Simulation summary

r²SCAN predicts that an O vacancy near the interface of amorphous Al2O3 on amorphous In3GaZn2O8 (1.4 Å into the amorphous Al2O3 from interface 2, at a site bonded to 3 Al) (remark: one site in one model; one charge is only metastable; a nearby site is lower; a lower state of another sort isn't counted; includes a wider rearrangement of the stack; not converged with the cell's size; a lower structure may be missing; the same calculation in HSE06 missed its lab check) has a trap energy ET − EV for the +2/+1 transition, with respect to the a-In3GaZn2O8 valence band of 2.51 eV.